{"formula": "zinc-blende MoN", "xc": "LDA", "remark": "doubtful: it includes the strain energy of another functional's geometry", "E − E(P63mc) [meV/atom]": 434.6}